Computed values

formula; system; functional; remark; contribution of the assigned motion to the band [%]
(101) surface of α-cristobalite SiO₂ with 4.9 Q³ silanols/nm²; "band of the rock of CH3 bonded to Si (mixed with the antisymmetric Si-C stretch of CH3 bonded to Si; motion of the slab's own bonds; the 3rd highest in wavenumber of 3 such; 2 modes per cell) at the reacting site before the step O-SiMe3* + SiH2Cl2 → O-SiH2Cl* + SiMe3Cl (earlier: SiMe3(NMe2) binds at O-H and loses NMe2 as HNMe2), 1.6 nm² cell"; r2SCAN+rVV10; less sure, as it couples to atoms that were held; 51